Computed values

- Fr2CuBr5 (P4/mmm): PBEsol formation energy -1.11 eV per atom